monoclinic In6S7 (10-2) surface (#11) by r²SCAN+rVV10 => surface energy γ 0.43 J/m^2
Co3Al2Si (P4/mmm), (102) surface by r2SCAN => surface energy γ 2.36 J/m^2
tetragonal Li2CdSnTe4 (100) surface (#82) by r²SCAN+rVV10 => surface energy γ 0.48 J/m^2
monoclinic Cu13Ge2 (511) surface (#12) by r2SCAN => surface energy γ 1.30 J/m^2